transition-state theory on r2SCAN+rVV10 predicts that the reaction [C5H7O2]* + WF6 → F* + [C5H7O2]WF5* at a full inhibitor layer of acetylacetone (enol) (bound by Hacac → C5H7O2* + ½ H2; 2.7 per nm²) on bare W(110) (1.48 nm² cell, gas at 10 Pa) (remark: not checked against measurements; the adsorbed precursor is ionized, so this holds only at about one per cell; with estimated vibrations) has a Arrhenius activation energy of the reaction from the adsorbed state (400 °C) of 1.38 eV, a log10 of the prefactor of the reaction from the adsorbed state in s⁻¹ (400 °C) of 11.0, a log10 of the rate constant of the reaction from the adsorbed state in s⁻¹ (400 °C) of 0.7 and a log10 of the forward rate per site in s⁻¹, ignoring the reverse reaction (400 °C) of -6.0.

transition-state theory on rev-vdW-DF2//r2SCAN+rVV10 gives the reaction Mo(NtBu)2(NMe2)* + H2 → MoH(NtBu)(NHtBu)(NMe2)* on wurtzite CoO(0001) with 5.7 bridging OH per nm² (a model of cobalt's native oxide), carrying the product of O-H* + Mo(NtBu)2(NMe2)2 → O-Mo(NtBu)2(NMe2)* + HNMe2 (1.40 nm² cell, gas at 10 Pa) (remark: not checked against measurements; the reference surface relaxed to a lower form; this method nearly closes the oxide's gap) a Arrhenius activation energy of the reaction from the adsorbed state (250 °C) of 1.05 eV, a log10 of the rate constant of the reaction from the adsorbed state in s⁻¹ (250 °C) of -0.4, a log10 of the reverse rate constant in s⁻¹ (250 °C) of 3.2 and a log10 of the forward rate per site in s⁻¹, ignoring the reverse reaction (250 °C) of -7.7.